Simulation summary

According to r²SCAN, the Ru(0001)/H/Ru(0001) sandwich (hcp Ru, 7 H atoms per nm²) (stacking from bottom to top, close-packed rows parallel) (remark: an idealized interface) has a Bader charge of interlayer H, averaged over atoms of -0.23 e and a min. H-Ru interatomic distance, d$_{min}$ of 1.92 Å. At the r²SCAN level, the bcc W(110) / 7 H atoms per nm² / bcc W(110) junction (listed from the bottom up, close-packed rows parallel) (remark: an idealized interface) shows a Bader charge of interlayer H, averaged over atoms of -0.43 e and a min. H-W interatomic distance, d$_{min}$ of 1.88 Å.